First-principles data

Calculations on ScZr3Ni2 [Fmm2] (pair: Sc Zr) with PET-OMATPES, in a cluster expansion on structures that the potential relaxed and DFT didn't yield an antisite concentration at 1000 K from a cluster expansion fitted to a machine-learned potential of 75 % and an ordering energy from an MLIP-based cluster expansion of -2 meV atom⁻¹. With PET-MAD, in a cluster expansion on structures that the potential relaxed and DFT didn't, we obtain for PtAu [R-3m, #166] an antisite concentration at 1000 K from a cluster expansion fitted to a machine-learned potential of 50 % and an ordering energy from an MLIP-based cluster expansion of 17 meV atom⁻¹.